Calculated properties

K2CdBr2F2 [No. 139] was studied in r²SCAN, where its electron band mass equals 0.47 m_0.